First-principles data

According to DFT-PBEsol, Ag1 Sb2 in P21/c has an average distance from the Sb site to the atoms in its nearest-neighbour shell of 2.819 Å. At the r2SCAN+rVV10 level, AlBNSb in Cm shows an average distance from the Sb site to the atoms in its nearest-neighbour shell of 2.237 Å. According to rVV10, Br2 Pt1 Sb2 Zr1 in Pm has an average distance from the Sb site to the atoms in its nearest-neighbour shell of 2.832 Å. According to DFT-PBEsol, Sb2FeAlO6 in C2/m has an average distance from the Sb site to the atoms in its nearest-neighbour shell of 2.052 Å. At the DFT-PBE level, InGaAlSb3 in Cm shows an average distance from the Sb site to the atoms in its nearest-neighbour shell of 2.745 Å. According to PBE+D3(BJ), SbSeS in C2/m has an average distance from the Sb site to the atoms in its nearest-neighbour shell of 2.929 Å. According to DFT-PBEsol, In1 P2 Sb1 in Cm has an average distance from the Sb site to the atoms in its nearest-neighbour shell of 2.629 Å. According to rev-vdW-DF2, B1 N2 Sb1 in P3m1 (remark: doubtful: the result may have an error that comes from the set-up or the analysis) has an average distance from the Sb site to the atoms in its nearest-neighbour shell of 2.217 Å. According to DFT-PBEsol, TaNbSb2O10 in Pm has an average distance from the Sb site to the atoms in its nearest-neighbour shell of 1.974 Å. At the PBE+D3(BJ) level, S3 Sb2 in C2/m shows an average distance from the Sb site to the atoms in its nearest-neighbour shell of 2.696 Å. At the DFT-PBE level, Al1 B1 Ga2 Sb4 in Pm shows an average distance from the Sb site to the atoms in its nearest-neighbour shell of 2.562 Å.